{"compound": "cubic Ba2ScRuO6", "space_group": "Fm-3m", "method": "r2SCAN", "−ΔE_rxn for CO2 uptake [eV per molecule]": 1.33, "relative mass taken up as CO2 in the first step [%]": 12.8}
{"compound": "Sr2CrNbO6", "space_group": "I4/m", "method": "r2SCAN", "−ΔE_rxn for CO2 uptake [eV per molecule]": 1.30, "relative mass taken up as CO2 in the first step [%]": 15.9}
{"compound": "monoclinic Sr2OsO5", "space_group": "C2/m", "method": "r2SCAN", "−ΔE_rxn for CO2 uptake [eV per molecule]": 1.74, "relative mass taken up as CO2 in the first step [%]": 4.0}
{"compound": "Ba2RhNbO6", "space_group": "P-6m2", "method": "r2SCAN", "remark": "the crystal is unstable", "−ΔE_rxn for CO2 uptake [eV per molecule]": 1.61}
{"compound": "rhombohedral Sr3MoO6", "space_group": "R-3", "system": "species: CO2", "method": "r2SCAN", "−ΔE_rxn for CO2 uptake [eV per molecule]": 2.38, "relative mass taken up as CO2 in the first step [%]": 19.4}
{"compound": "cubic Ba2MgPuO6", "space_group": "Fm-3m", "method": "r2SCAN", "−ΔE_rxn for CO2 uptake [eV per molecule]": 2.06, "relative mass taken up as CO2 in the first step [%]": 6.9}
{"compound": "cubic Ba2GdPaO6", "space_group": "Fm-3m", "method": "r2SCAN", "−ΔE_rxn for CO2 uptake [eV per molecule]": 2.48, "relative mass taken up as CO2 in the first step [%]": 11.6}
{"compound": "Sr2CrTaO6", "space_group": "Fm-3m", "method": "r2SCAN", "−ΔE_rxn for CO2 uptake [eV per molecule]": 1.33, "relative mass taken up as CO2 in the first step [%]": 13.1}
{"compound": "Ba2CrNbO6", "space_group": "R-3m", "method": "r2SCAN", "remark": "the crystal is unstable", "−ΔE_rxn for CO2 uptake [eV per molecule]": 2.07}
{"compound": "double perovskite LiSr2OsO6", "method": "r2SCAN", "−ΔE_rxn for CO2 uptake [eV per molecule]": 1.37, "relative mass taken up as CO2 in the first step [%]": 18.8}
{"compound": "double perovskite Sr2ScTaO6", "space_group": "P21/c", "method": "r2SCAN", "−ΔE_rxn for CO2 uptake [eV per molecule]": 1.40, "relative mass taken up as CO2 in the first step [%]": 13.3}
{"compound": "cubic Ba2EuSbO6", "space_group": "Fm-3m", "method": "r2SCAN", "−ΔE_rxn for CO2 uptake [eV per molecule]": 1.72, "relative mass taken up as CO2 in the first step [%]": 11.4}
{"compound": "double perovskite barium magnesium rhenium oxide", "method": "r2SCAN", "−ΔE_rxn for CO2 uptake [eV per molecule]": 1.39, "relative mass taken up as CO2 in the first step [%]": 12.6}